Calculated properties

formula, symmetry, case, method, DOS within ~0.2 eV of EF [states/eV per atom], avg. Fermi velocity vF [10⁵ m/s]
ordered Sn0.5Ge0.5, P-3m1, under 1 GPa pressure, vdW-DF3-opt1, 0.233, 4.529